First-principles data

rhombohedral MgZrO3 (space group R3c) | r2SCAN | rms displacement at 298 K (Mg, c): 0.076 Å | rms displacement at 298 K (Mg, perpendicular to c): 0.071 Å | rms displacement at 298 K (Zr, c): 0.059 Å | rms displacement at 298 K (Zr, perpendicular to c): 0.059 Å | rms displacement at 298 K (O, c): 0.075 Å | rms displacement at 298 K (O, perpendicular to c): 0.071 Å
monoclinic ordered AgTe0.5SeS0.5 (space group Cc) | r2SCAN+rVV10 | rms displacement at 298 K (Se, a): 0.130 Å | rms displacement at 298 K (Se, b): 0.128 Å | rms displacement at 298 K (Se, c): 0.146 Å | rms displacement at 298 K (S, a): 0.147 Å | rms displacement at 298 K (S, b): 0.127 Å | rms displacement at 298 K (S, c): 0.170 Å
rhombohedral KNiP3O9 (space group R3) | r2SCAN+U | rms displacement at 298 K (K, c): 0.100 Å | rms displacement at 298 K (K, perpendicular to c): 0.149 Å | rms displacement at 298 K (Ni, c): 0.078 Å | rms displacement at 298 K (Ni, perpendicular to c): 0.076 Å | rms displacement at 298 K (P, c): 0.074 Å | rms displacement at 298 K (P, perpendicular to c): 0.082 Å
orthorhombic MnInGaO4 (space group Imma) | r2SCAN+U | rms displacement at 298 K (Mn, a): 0.079 Å | rms displacement at 298 K (Mn, b): 0.080 Å | rms displacement at 298 K (Mn, c): 0.076 Å | rms displacement at 298 K (In, a): 0.071 Å | rms displacement at 298 K (In, b): 0.058 Å | rms displacement at 298 K (In, c): 0.066 Å
tetragonal AgCd2AlO4 (space group I-42m) | r2SCAN | rms displacement at 298 K (O, c): 0.126 Å | rms displacement at 298 K (O, perpendicular to c): 0.109 Å
hexagonal CsV3O6(SeO3)2 (space group P63) | r2SCAN | rms displacement at 298 K (O, c): 0.113 Å | rms displacement at 298 K (O, perpendicular to c): 0.103 Å
orthorhombic PbB5O7F3 (space group Cmc21) | r2SCAN | rms displacement at 298 K (O, a): 0.073 Å | rms displacement at 298 K (O, b): 0.148 Å | rms displacement at 298 K (O, c): 0.093 Å | rms displacement at 298 K (F, a): 0.139 Å | rms displacement at 298 K (F, b): 0.110 Å | rms displacement at 298 K (F, c): 0.165 Å
trigonal TlMnAs3S6 (space group P31c) | r2SCAN | rms displacement at 298 K (Tl, c): 0.167 Å | rms displacement at 298 K (Tl, perpendicular to c): 0.205 Å | rms displacement at 298 K (Mn, c): 0.114 Å | rms displacement at 298 K (Mn, perpendicular to c): 0.146 Å | rms displacement at 298 K (As, c): 0.123 Å | rms displacement at 298 K (As, perpendicular to c): 0.148 Å
orthorhombic SrWON2 (space group Pca21) | r2SCAN | rms displacement at 298 K (O, a): 0.086 Å | rms displacement at 298 K (O, b): 0.077 Å | rms displacement at 298 K (O, c): 0.099 Å | rms displacement at 298 K (N, a): 0.080 Å | rms displacement at 298 K (N, b): 0.081 Å | rms displacement at 298 K (N, c): 0.082 Å
trigonal Pb3Zn3WO6(PO4)2 (space group P321) | r2SCAN | rms displacement at 298 K (Pb, c): 0.113 Å | rms displacement at 298 K (Pb, perpendicular to c): 0.121 Å | rms displacement at 298 K (Zn, c): 0.087 Å | rms displacement at 298 K (Zn, perpendicular to c): 0.097 Å | rms displacement at 298 K (W, c): 0.080 Å | rms displacement at 298 K (W, perpendicular to c): 0.088 Å
CuZn2MnS4 (space group I-42m) | r2SCAN | rms displacement at 298 K (S, c): 0.100 Å | rms displacement at 298 K (S, perpendicular to c): 0.104 Å
orthorhombic CuInTe2 (space group Pmn21) | r2SCAN+rVV10 | rms displacement at 298 K (Cu, a): 0.132 Å | rms displacement at 298 K (Cu, b): 0.145 Å | rms displacement at 298 K (Cu, c): 0.141 Å | rms displacement at 298 K (In, a): 0.136 Å | rms displacement at 298 K (In, b): 0.124 Å | rms displacement at 298 K (In, c): 0.133 Å
4H-ZnSe | r2SCAN | rms displacement at 298 K (Zn, c): 0.113 Å | rms displacement at 298 K (Zn, perpendicular to c): 0.113 Å | rms displacement at 298 K (Se, c): 0.097 Å | rms displacement at 298 K (Se, perpendicular to c): 0.099 Å
Na2ZnGe2S6 (space group Cc) | r2SCAN | rms displacement at 298 K (Na, a): 0.178 Å | rms displacement at 298 K (Na, b): 0.184 Å | rms displacement at 298 K (Na, c): 0.232 Å | rms displacement at 298 K (Zn, a): 0.141 Å | rms displacement at 298 K (Zn, b): 0.122 Å | rms displacement at 298 K (Zn, c): 0.126 Å
orthorhombic Al5P3Se3 (space group Pmm2) | r2SCAN | rms displacement at 298 K (Al, a): 0.092 Å | rms displacement at 298 K (Al, b): 0.090 Å | rms displacement at 298 K (Al, c): 0.093 Å | rms displacement at 298 K (P, a): 0.084 Å | rms displacement at 298 K (P, b): 0.085 Å | rms displacement at 298 K (P, c): 0.086 Å
trigonal BaBiAsO6 (space group P312) | r2SCAN | rms displacement at 298 K (Ba, c): 0.079 Å | rms displacement at 298 K (Ba, perpendicular to c): 0.103 Å | rms displacement at 298 K (Bi, c): 0.088 Å | rms displacement at 298 K (Bi, perpendicular to c): 0.065 Å | rms displacement at 298 K (As, c): 0.088 Å | rms displacement at 298 K (As, perpendicular to c): 0.067 Å